Calculated properties

beta′-MoO3, (10-2) facet | r2SCAN meta-GGA | γ_surf 0.65 J/m2
Cu2GeTe3 in Cc, monoclinic, (001) facet | r2SCAN meta-GGA | γ_surf 0.31 J/m2
Mg3In2Ge3 in Pnma, orthorhombic, (100) facet | DFT (PBEsol) | γ_surf 0.54 J/m2
RuRh2 in I4/mmm, (105) surface | r2SCAN meta-GGA | γ_surf 2.64 J/m2
La3Rh7As4 in C2/m, monoclinic, (100) facet | r2SCAN meta-GGA | γ_surf 1.15 J/m2
Nb3P in P4_2/n, tetragonal, (210) facet | r2SCAN meta-GGA | γ_surf 2.29 J/m2
VCr in Pm-3m, (221) surface | r2SCAN meta-GGA | γ_surf 2.83 J/m2
ThCu4Zn2 in I4/mmm, tetragonal, (211) facet | r2SCAN meta-GGA | γ_surf 1.54 J/m2
Nb2AlB6 in P6/mmm, (11-22) surface | r2SCAN meta-GGA | γ_surf 2.05 J/m2
tetragonal Mn2B in I4/mcm, tetragonal, (321) facet | r2SCAN meta-GGA | γ_surf 2.71 J/m2
Mg7Ta16AsO48 in Fmmm, orthorhombic, (100) facet | r2SCAN meta-GGA | γ_surf 1.18 J/m2
HgTeSe2 in P2_1/c, monoclinic, (101) facet | r2SCAN+rVV10 | γ_surf 0.36 J/m2
calcite-type InBO3 in R-3c, (10-14) surface | r2SCAN meta-GGA | γ_surf 0.92 J/m2
YbMn2Sb2 in P-3m1, trigonal, (10-10) facet | r2SCAN meta-GGA | γ_surf 0.85 J/m2
AgHg2GaSe4 in I-4, tetragonal, (101) facet | r2SCAN+rVV10 (remark: perhaps lowered by a distortion) | γ_surf 0.42 J/m2
Ba2CaO3 in P-3m1, (10-11) surface | r2SCAN meta-GGA | γ_surf 0.56 J/m2
InGaTe3 in Cc, monoclinic, (021) facet | r2SCAN+rVV10 | γ_surf 0.46 J/m2
Mg2Si5N8 in P2_1, monoclinic, (111) facet | r2SCAN meta-GGA (remark: may be polar) | γ_surf 2.18 J/m2
Ba8Ag7CuTe8F8 in I-4m2, tetragonal, (101) facet | r2SCAN+rVV10 | γ_surf 0.61 J/m2
Sc5Ge2Sb2 in Cmce, orthorhombic, (100) facet | r2SCAN meta-GGA | γ_surf 0.72 J/m2
Ca32Ti7SnN32 in P1, triclinic, (011) facet | r2SCAN meta-GGA | γ_surf 1.14 J/m2
Pd3Ge in I4/mcm, tetragonal, (301) facet | RPBE | γ_surf 1.07 J/m2
Nb7Zn6 in R-3m, (11-26) surface | r2SCAN meta-GGA | γ_surf 2.17 J/m2
Ti5In2 in C2/m, monoclinic, (31-1) facet | r2SCAN meta-GGA | γ_surf 1.62 J/m2